[RPBE] Co diffusion along the symmetric tilt grain boundary of hcp Ru with boundary plane (10-13) and tilt axis [1-210] (remark: the same calculation in r2SCAN missed its lab check): segregation energy relative to the most stable site in bulk Ru (negative = favourable) = -0.26 eV